DFT results

Within LDA, the (11-20) surface plane of As1 Au1 Sr1 in P6_3/mmc (slab thickness = 8.9 Å) is found to have a calculated smallest direct gap of 0.515 eV.
A neutral Cu vacancy in Cu2In3 in P-3m1 (30-atom cell) was studied in GGA-PBEsol, where its D(E) averaged from about 0.4 eV below to about 0.4 eV above EF equals 0.354 states/eV per atom.
Within MS0, the (110) surface of YScIn2N4 in P4mm (11.7 Å film) is found to have an electron affinity (EA) of 2.8 eV.
Within PET-OMat-S (machine-learned potential), the neutral V(Mg) defect in Ca1 Cu1 Mg1 in P31m (supercell size: 27 atoms, reference: pure elements) is found to have an E_form of 1.0 eV.